Simulation summary

Within vdW-DF-cx, the (110) triclinic AuCuSn3 surface (P-1) (7.6 Å thick) is found to have a work function of 4.2 eV.
the (11-20) trigonal La3Bi2Te surface (P-3m1) (9.2 Å thick) was studied in DFT-LDA (remark: doubtful: it includes the strain energy of another functional's geometry), where its surface energy equals 1.0 J/m2.
Within DFT-LDA, monoclinic Mg4Ge2SnSiN8 (C2) is found to have a calculated band gap of 2.4 eV.
Within vdW-DF-cx, the (10-10) hexagonal La3IrNi2Zn3 surface (P-62m) (12.3 Å thick) is found to have a work function of 2.0 eV.
Within DFT (PBEsol), HfPdCuSi2 (I-4m2) (remark: without LO-TO splitting) is found to have a highest zone-center phonon frequency of 545 cm-1.
monoclinic Cr3Mn3O8 (C2/m) was studied in DFT (r2SCAN) (remark: not the ground state), where its lattice constant a equals 10.38 Å, its lattice constant b equals 5.964 Å and its lattice constant c equals 5.918 Å.
Substitutional vanadium on the Nb site in tetragonal Sr3Nb2O7 (I4/mmm) (substitution level 1/4) was studied in optB86b-vdW, where its density of states within about 0.4 eV of the Fermi level equals 0.236 states/eV per atom, its spin polarisation near the Fermi level equals 7.69 %, its net spin moment of the cell equals 2.457 μB and its largest spin moment on one atom equals 1.818 μB.
tetragonal PdPtSn4 (P4/mmm) was studied in DFT (r2SCAN), where its density equals 9.408 g/cm³, its mean distance to the nearest neighbour equals 2.812 Å, its mean distance from Pt to its 8 nearest neighbours equals 2.814 Å and its mean distance from Pd to its 8 nearest neighbours equals 2.812 Å.